According to ωB97X-D3(BJ), gaseous SeH(NMe2) (name: (dimethylamido)hydridoselenium) has a centre-to-ligand Se–H distance of 1.482 Å, an interatomic distance d(Se-N) of 1.833 Å and a bond angle ∠(H–Se–N) of 98 degrees.